Computed values

Q: What does the study of adsorption in HSE06+D4 (starting from r2SCAN's structures) give for the trigonal MnSn2I6(0001) surface (space group P-31m)?
A: The CO adsorption energy (HSE06+D4) is -0.09 eV.

Q: What does PBE0 give for cubic Ca7YF16 (space group Fm-3m)?
A: The D_calc is 3.39 g/cc and the energy relative to the most stable decomposition products is 65 meV/atom.

Q: What does r2SCAN give for the hexagonal Er2CoGa3(10-11) surface (space group P63/mmc)?
A: The vacuum work function is 3.5 eV.

Task: estimate the r2SCAN result for the cubic V2MnCo3Ga2(2 1 1) surface (space group Pn-3m).
Answer: surface energy σ 2.6 J m⁻²

Task: estimate the r2SCAN result for the orthorhombic Sr2PdSn6(2 2 3) surface (space group Cmce).
Answer: surface energy σ 0.7 J m⁻²

Q: What does r2SCAN give for NiPtGe2 (space group P21/m)?
A: The D_calc is 11.12 g/cc, the energy relative to the most stable decomposition products is -11 meV/atom, the atomization energy per atom is 4.90 eV/atom and the total density of states (TDOS) at EF is 0.38 per eV per atom.

Q: What does r2SCAN+rVV10 give for the cubic Li2AuSb(1 1 1) surface (space group F-43m)?
A: The surface energy σ is 0.6 J m⁻².

Task: estimate the r2SCAN result for cubic IrPt8Ga7Sn8 (space group F-43m).
Answer: total magnetic moment per atom 0.0 μB per atom